When a Ta atom (in C8H24N4Ta; bonded to 4 N, and to W of the surface) of the adsorbed product of the step Ta(NMe2)5 → Ta(NMe2)4* + NMe2* on bare W(110) (coverage 0.88 per nm²) is calculated with PBEsol ΔSCF on r2SCAN+rVV10 geometries (remark: not checked against measurements; the product may have lower forms; less sure for a transition metal in a compound), the core-level Ta 4f7/2 binding-energy shift (relative to Ta bonded to 5 N in gaseous Ta(NMe2)5, after adding the adsorbate-free surface's work function) is -0.33 eV.